First-principles data

non-polar orthorhombic (Pbcn) Hf0.5Zr0.5O2 with Se on 1.56% of the anion sites, zero external stress, random alloy modelled by one Hf₁₆Zr₁₆O₆₃Se SQS by r2SCAN+rVV10 → effective coordination number (ECN) of Se 3.9, mean bond distance of Se to its bonded neighbours 2.581 Å